First-principles data

monoclinic CdHgZn2Te4 in Pm, No. 6 (+1.2% equibiaxial strain in (001)) was studied in PBEsol, where its energy relative to the unstrained cell equals 1.968 meV/atom and its mean in-plane stress, positive in tension equals 0.903 GPa.
orthorhombic TiTaPt2AlCu3 in Pmm2, No. 25 (-3% equibiaxial strain in (001)) was studied in EAM (force field) (remark: doubtful: it relaxed to a cell whose proportions differ from the given one's by over 8%), where its energy relative to the unstrained cell equals 12.58 meV/atom and its mean in-plane stress, positive in tension equals -5.123 GPa.